A neutral In monovacancy (V_{In}) (site 1 of 3) in rhombohedral indium gallium oxide (In3GaO6) [R3] (40-site supercell) was studied in DFT (PBE), where its calculated maximum gap around the Fermi energy equals 1.201 eV and its calculated energy gap between occupied and unoccupied states equals 0.000 eV.
A neutral Ge-on-Sn antisite (Ge_{Sn}) (site 1 of 2) in orthorhombic Sn3GeO8 [Cmmm] (48-site supercell) was studied in HSEsol, where its calculated maximum gap around the Fermi energy equals 2.465 eV and its calculated energy gap between occupied and unoccupied states equals 2.465 eV.